Computed values

Ag2Sc2ZrS6 [P-31m] / r²SCAN / energy of formation: -1.53 eV/atom
intermetallic Pd5Ga [No. 65] / r²SCAN / volume: 14.7 Å³/atom
MnCr2IrO8 [Cmmm] / r²SCAN+U / net moment: 0.50 μB/atom
K2LiAgCl4 [Imma] / r²SCAN+rVV10 / distance to the next valence band: 0.02 eV
SnZnCu2Te3Se [No. 8] / r²SCAN+rVV10 / elastic constant (C11): 94.4 GPa / elastic constant (C12): 28.2 GPa / elastic constant (C13): 47.4 GPa / elastic constant (C22): 97.2 GPa / elastic constant (C23): 47.0 GPa / elastic constant (C33): 78.2 GPa
Fe3Co3Si2 [Pmmm] / r²SCAN / mean Bader charge (Fe): 0.21 e / mean Bader charge (Co): -0.31 e / mean Bader charge (Si): 0.16 e
NaClF2 [No. 166] / r²SCAN shifted to the HSE06 gap / refractive index at 589 nm (across c): 1.38 / refractive index at 589 nm (along c): 1.91
calcium copper oxide CaCu3O4 [No. 65] / r²SCAN+U / nearest neighbours (Cu–O): 1.92 Å / nearest neighbours (Ca–O): 2.50 Å
Ni4Cu4Zn [I4/mmm] / r²SCAN / volume: 11.1 Å³/atom
intermetallic SrMgAg4Zn2 [No. 166] / r²SCAN / field gradient's asymmetry (Zn): 0.00 / quadrupole coupling size (Zn): 11.4 MHz / highest NQR line (Zn): 3.43 MHz
Sr2Cu3O4Cl2 [I4/mmm] / r²SCAN+U / electrons per atom (filled shells, Cu 3d): 9.2 / band centre from the valence band top (filled shells, Cu 3d): -4.14 eV / electrons per atom (filled shells, O 2p): 5.3 / band centre from the valence band top (filled shells, O 2p): -3.32 eV / electrons per atom (filled shells, Cl 3p): 5.8 / band centre from the valence band top (filled shells, Cl 3p): -3.60 eV
CsGa2Bi2 [I4/mmm] / r²SCAN+rVV10 / states at the Fermi level: 0.13 per eV per atom
cesium iron oxide Cs3FeO4 [No. 44] / HSE / calculated least direct gap: 2.31 eV
strontium manganese nitride Sr5MnN5 [No. 12] / r²SCAN / net moment: 0.00 μB/atom
strontium aluminum arsenide SrAl2As2 [No. 166] / r²SCAN+rVV10 / elastic constant (C11): 127 GPa / elastic constant (C12): 28.1 GPa / elastic constant (C13): 33.6 GPa / elastic constant (C33): 116 GPa / elastic constant (C44): 42.1 GPa / elastic constant (C14): 17.3 GPa
BS (boron monosulfide) [No. 160] / r²SCAN+rVV10 / distance to the next valence band: 1.35 eV
francium plutonium oxide Fr4PuO5 [No. 79] / r²SCAN+rVV10 / sizes of spin moments (with spin-orbit coupling, Pu): 1.66 μB
intermetallic Pt12GaSn3 [No. 123] / r²SCAN / reflectance (450 nm): 60 % / reflectance (550 nm): 62 % / reflectance (633 nm): 63 % / reflectance (650 nm): 63 %
MgNa2GeS4 [No. 82] / r²SCAN / electron density of states mass: 1.2 m_e / effective density of conduction states at 300 K: 3.3e+19 per cm³ / distance to the next conduction band: 1.08 eV / hole mass: 2.0 m_e / hole density of states mass: 2.1 m_e / effective density of valence states at 300 K: 7.6e+19 per cm³
Bi2LaO4F [No. 123] / r²SCAN / field gradient Vzz (La): -16.5 ×10²¹ V/m² / field gradient's asymmetry (La): 0.00 / quadrupole coupling size (La): 81.9 MHz / highest NQR line (La): 17.6 MHz / field gradient Vzz (Bi): -26.2 ×10²¹ V/m² / field gradient's asymmetry (Bi): 0.00
Mg8RuAu2 [Immm] / r²SCAN / shear modulus: 33.1 GPa / Young's modulus: 85.6 GPa / Poisson ratio: 0.29 / density: 5.57 g/cm³ / hydrostatic bulk modulus: 68.0 GPa / universal anisotropy index: 1.6
intermetallic FePtAl [No. 63] / r²SCAN / resistivity times mean free path along worst axis: 23.6 ×10⁻¹⁶ Ω m² / spin polarisation of current: 30 %
lutetium iron silicide LuFe2Si2 [No. 139] / r²SCAN / mean Bader charge (Lu): 1.64 e / mean Bader charge (Fe): 0.03 e / mean Bader charge (Si): -0.85 e
KSeO2F (potassium fluoroselenite) [No. 11] / HSE / calculated least direct gap: 4.90 eV / calculated band gap with spin-orbit coupling: 4.88 eV